Simulation summary

BaYNO [Pca21] / PBEsol / arithmetic mean of the Voigt and Reuss shear moduli 19.21 GPa / Young's modulus (Voigt–Reuss–Hill average) 53.01 GPa / polycrystalline Poisson's ratio ν (Hill average) 0.380 / polycrystalline P-wave velocity 4.358 km/s / transverse elastic wave velocity in the polycrystal 1.918 km/s